DFT-r2SCAN gives Zr5Sn2Ge2 (Cmce) an ε2 at 0.5 eV excluding the intraband (Drude) term of 50, an ε2 at 0.75 eV excluding the intraband (Drude) term of 29, an ε2 at 1 eV excluding the intraband (Drude) term of 26, an ε2 at 1.25 eV excluding the intraband (Drude) term of 28, an ε2 at 1.5 eV excluding the intraband (Drude) term of 21 and an ε2 at 2 eV excluding the intraband (Drude) term of 16.

DFT-r2SCAN gives NiSbTe (P21/c) an ε2 at 3 eV excluding the intraband (Drude) term of 16 and an ε2 at 5 eV excluding the intraband (Drude) term of 7.0.

DFT-r2SCAN predicts that VCoRuRh (Pmmm) has an ε2 at 0.5 eV excluding the intraband (Drude) term of 91, an ε2 at 0.75 eV excluding the intraband (Drude) term of 79, an ε2 at 1 eV excluding the intraband (Drude) term of 69, an ε2 at 1.25 eV excluding the intraband (Drude) term of 69, an ε2 at 1.5 eV excluding the intraband (Drude) term of 62 and an ε2 at 2 eV excluding the intraband (Drude) term of 50.

DFT-r2SCAN predicts that Sr2Zn2Si3 (Cmcm) has an ε2 at 0.5 eV excluding the intraband (Drude) term of 29, an ε2 at 0.75 eV excluding the intraband (Drude) term of 20, an ε2 at 1 eV excluding the intraband (Drude) term of 14, an ε2 at 1.25 eV excluding the intraband (Drude) term of 13, an ε2 at 1.5 eV excluding the intraband (Drude) term of 15 and an ε2 at 2 eV excluding the intraband (Drude) term of 16.

DFT-r2SCAN predicts that CaPt5Si3 (Cmcm) has an ε2 at 0.5 eV excluding the intraband (Drude) term of 50, an ε2 at 0.75 eV excluding the intraband (Drude) term of 34, an ε2 at 1 eV excluding the intraband (Drude) term of 27, an ε2 at 1.25 eV excluding the intraband (Drude) term of 22, an ε2 at 1.5 eV excluding the intraband (Drude) term of 21 and an ε2 at 2 eV excluding the intraband (Drude) term of 18.

DFT-r2SCAN predicts that EuPd2 (Fd-3m) has an ε2 at 0.5 eV excluding the intraband (Drude) term of 35, an ε2 at 0.75 eV excluding the intraband (Drude) term of 32, an ε2 at 1 eV excluding the intraband (Drude) term of 32, an ε2 at 1.25 eV excluding the intraband (Drude) term of 25, an ε2 at 1.5 eV excluding the intraband (Drude) term of 30 and an ε2 at 2 eV excluding the intraband (Drude) term of 21.

DFT-r2SCAN predicts that La5Ga2Sn5 (C2/m) has an ε2 at 3 eV excluding the intraband (Drude) term of 14 and an ε2 at 5 eV excluding the intraband (Drude) term of 8.3.

DFT-r2SCAN gives Ti5Ru6As (Immm) an ε2 at 3 eV excluding the intraband (Drude) term of 30 and an ε2 at 5 eV excluding the intraband (Drude) term of 16.

DFT-r2SCAN predicts that ZrGe2 (Cmcm) has an ε2 at 0.5 eV excluding the intraband (Drude) term of 43, an ε2 at 0.75 eV excluding the intraband (Drude) term of 38, an ε2 at 1 eV excluding the intraband (Drude) term of 33, an ε2 at 1.25 eV excluding the intraband (Drude) term of 31, an ε2 at 1.5 eV excluding the intraband (Drude) term of 29 and an ε2 at 2 eV excluding the intraband (Drude) term of 27.

DFT-r2SCAN gives HfRhCu2 (I4/mmm) an ε2 at 0.5 eV excluding the intraband (Drude) term of 20, an ε2 at 0.75 eV excluding the intraband (Drude) term of 7.5, an ε2 at 1 eV excluding the intraband (Drude) term of 5.0, an ε2 at 1.25 eV excluding the intraband (Drude) term of 6.9, an ε2 at 1.5 eV excluding the intraband (Drude) term of 9.8 and an ε2 at 2 eV excluding the intraband (Drude) term of 20.

DFT-r2SCAN gives CuGa (C2/m) an ε2 at 3 eV excluding the intraband (Drude) term of 14 and an ε2 at 5 eV excluding the intraband (Drude) term of 6.5.

r2SCAN+rVV10 predicts that Ba2Ag3SnBi4 (P-4m2) has an ε2 at 3 eV excluding the intraband (Drude) term of 13 and an ε2 at 5 eV excluding the intraband (Drude) term of 5.9.

DFT-r2SCAN predicts that Ca3In2Ga3 (Cmcm) has an ε2 at 3 eV excluding the intraband (Drude) term of 15 and an ε2 at 5 eV excluding the intraband (Drude) term of 4.7.

DFT-r2SCAN predicts that Tb2Mg (I4/mmm) has an ε2 at 3 eV excluding the intraband (Drude) term of 9.5 and an ε2 at 5 eV excluding the intraband (Drude) term of 3.7.

DFT-r2SCAN gives Sc8P3OS4 (R-3m) an ε2 at 0.5 eV excluding the intraband (Drude) term of 33, an ε2 at 0.75 eV excluding the intraband (Drude) term of 11, an ε2 at 1 eV excluding the intraband (Drude) term of 8.2, an ε2 at 1.25 eV excluding the intraband (Drude) term of 6.3, an ε2 at 1.5 eV excluding the intraband (Drude) term of 4.2 and an ε2 at 2 eV excluding the intraband (Drude) term of 2.9.

DFT-r2SCAN predicts that CoNi3Si8 (Pm-3m) has an ε2 at 3 eV excluding the intraband (Drude) term of 23 and an ε2 at 5 eV excluding the intraband (Drude) term of 12.

DFT-r2SCAN gives SrLa2MgIr (P4/mmm) an ε2 at 3 eV excluding the intraband (Drude) term of 8.3 and an ε2 at 5 eV excluding the intraband (Drude) term of 5.3.

DFT-r2SCAN predicts that ScMgPtZn (F-43m) has an ε2 at 0.5 eV excluding the intraband (Drude) term of 44, an ε2 at 0.75 eV excluding the intraband (Drude) term of 54, an ε2 at 1 eV excluding the intraband (Drude) term of 40, an ε2 at 1.25 eV excluding the intraband (Drude) term of 17, an ε2 at 1.5 eV excluding the intraband (Drude) term of 10 and an ε2 at 2 eV excluding the intraband (Drude) term of 5.1.

DFT-r2SCAN predicts that La4CoBi (C2/c) has an ε2 at 3 eV excluding the intraband (Drude) term of 15 and an ε2 at 5 eV excluding the intraband (Drude) term of 6.2.

DFT-r2SCAN gives VCr3 (Immm) an ε2 at 0.5 eV excluding the intraband (Drude) term of 18, an ε2 at 0.75 eV excluding the intraband (Drude) term of 7.5, an ε2 at 1 eV excluding the intraband (Drude) term of 8.8, an ε2 at 1.25 eV excluding the intraband (Drude) term of 8.8, an ε2 at 1.5 eV excluding the intraband (Drude) term of 13 and an ε2 at 2 eV excluding the intraband (Drude) term of 32.

DFT-r2SCAN gives Mg3Cu13 (P4mm) an ε2 at 3 eV excluding the intraband (Drude) term of 9.0 and an ε2 at 5 eV excluding the intraband (Drude) term of 5.8.

DFT-r2SCAN predicts that primitive tetragonal HoRh4B4 has an ε2 at 0.5 eV excluding the intraband (Drude) term of 51, an ε2 at 0.75 eV excluding the intraband (Drude) term of 40, an ε2 at 1 eV excluding the intraband (Drude) term of 24, an ε2 at 1.25 eV excluding the intraband (Drude) term of 27, an ε2 at 1.5 eV excluding the intraband (Drude) term of 27 and an ε2 at 2 eV excluding the intraband (Drude) term of 19.

DFT-r2SCAN gives YScPd2 (P4/mmm) an ε2 at 3 eV excluding the intraband (Drude) term of 4.3 and an ε2 at 5 eV excluding the intraband (Drude) term of 10.

DFT-r2SCAN gives Mg2Pd7Sb2 (Imm2) an ε2 at 0.5 eV excluding the intraband (Drude) term of 65, an ε2 at 0.75 eV excluding the intraband (Drude) term of 41, an ε2 at 1 eV excluding the intraband (Drude) term of 31, an ε2 at 1.25 eV excluding the intraband (Drude) term of 21, an ε2 at 1.5 eV excluding the intraband (Drude) term of 23 and an ε2 at 2 eV excluding the intraband (Drude) term of 15.

DFT-r2SCAN gives MgZr2 (Cmcm) an ε2 at 0.5 eV excluding the intraband (Drude) term of 62, an ε2 at 0.75 eV excluding the intraband (Drude) term of 52, an ε2 at 1 eV excluding the intraband (Drude) term of 48, an ε2 at 1.25 eV excluding the intraband (Drude) term of 42, an ε2 at 1.5 eV excluding the intraband (Drude) term of 34 and an ε2 at 2 eV excluding the intraband (Drude) term of 20.

DFT-r2SCAN gives cubic BaOsO3 an ε2 at 0.5 eV excluding the intraband (Drude) term of 1.3, an ε2 at 0.75 eV excluding the intraband (Drude) term of 33, an ε2 at 1 eV excluding the intraband (Drude) term of 18, an ε2 at 1.25 eV excluding the intraband (Drude) term of 3.7, an ε2 at 1.5 eV excluding the intraband (Drude) term of 3.2 and an ε2 at 2 eV excluding the intraband (Drude) term of 0.66.

DFT-r2SCAN gives Ca2PdZn3Al4 (P-4m2) an ε2 at 0.5 eV excluding the intraband (Drude) term of 74, an ε2 at 0.75 eV excluding the intraband (Drude) term of 37, an ε2 at 1 eV excluding the intraband (Drude) term of 18, an ε2 at 1.25 eV excluding the intraband (Drude) term of 15, an ε2 at 1.5 eV excluding the intraband (Drude) term of 15 and an ε2 at 2 eV excluding the intraband (Drude) term of 17.

DFT-r2SCAN predicts that ScNi2RuB (P4/mmm) has an ε2 at 3 eV excluding the intraband (Drude) term of 17 and an ε2 at 5 eV excluding the intraband (Drude) term of 7.6.

DFT-r2SCAN predicts that Hf6Ru7Ga16 (Fm-3m) has an ε2 at 0.5 eV excluding the intraband (Drude) term of 108, an ε2 at 0.75 eV excluding the intraband (Drude) term of 80, an ε2 at 1 eV excluding the intraband (Drude) term of 45, an ε2 at 1.25 eV excluding the intraband (Drude) term of 33, an ε2 at 1.5 eV excluding the intraband (Drude) term of 25 and an ε2 at 2 eV excluding the intraband (Drude) term of 16.

DFT-r2SCAN predicts that Sc2Pt4InSi (Amm2) has an ε2 at 0.5 eV excluding the intraband (Drude) term of 31, an ε2 at 0.75 eV excluding the intraband (Drude) term of 22, an ε2 at 1 eV excluding the intraband (Drude) term of 21, an ε2 at 1.25 eV excluding the intraband (Drude) term of 27, an ε2 at 1.5 eV excluding the intraband (Drude) term of 28 and an ε2 at 2 eV excluding the intraband (Drude) term of 19.

DFT-r2SCAN gives RhPtSn2 (P-3m1) an ε2 at 0.5 eV excluding the intraband (Drude) term of 7.1, an ε2 at 0.75 eV excluding the intraband (Drude) term of 5.4, an ε2 at 1 eV excluding the intraband (Drude) term of 11, an ε2 at 1.25 eV excluding the intraband (Drude) term of 25, an ε2 at 1.5 eV excluding the intraband (Drude) term of 19 and an ε2 at 2 eV excluding the intraband (Drude) term of 9.6.

DFT-r2SCAN predicts that Pd5SnP (P4/mmm) has an ε2 at 0.5 eV excluding the intraband (Drude) term of 31, an ε2 at 0.75 eV excluding the intraband (Drude) term of 30, an ε2 at 1 eV excluding the intraband (Drude) term of 46, an ε2 at 1.25 eV excluding the intraband (Drude) term of 25, an ε2 at 1.5 eV excluding the intraband (Drude) term of 24 and an ε2 at 2 eV excluding the intraband (Drude) term of 25.